Simulation summary

[r²SCAN on HSE06 geometries] polar orthorhombic HfO2 [Pca2_1, no. 29], (V_O + C_O) complex, charge +3, spin 1/2, on the O site with 3 Hf at a mean 2.10 Å and the O site with 4 Hf at a mean 2.18 Å, about C1 symmetry (remark: the electron may be partly the host's own): sum of C atomic spin populations = 0.65 electrons, sum of Hf atomic spin populations = 0.11 electrons, sum of O atomic spin populations = 0.23 electrons